Computed values

Os_Ti in antiferrodistortive strontium titanate (charge +3, spin 1/2, about C1 symmetry, nucleus: Ti with 6 O at 1.86 to 2.11 Å, 4.0 Å from the atom with the most spin, mean of 2 alike) was studied in HSE06 (remark: hardly checked against measurements for such a metal; some of the distortion may be the host's own), where its isotropic part of the ⁴⁷Ti hyperfine tensor equals 0.58 MHz and its A_dip(⁴⁷Ti) (A∥ = A_iso + 2A_dip) equals -0.02 MHz.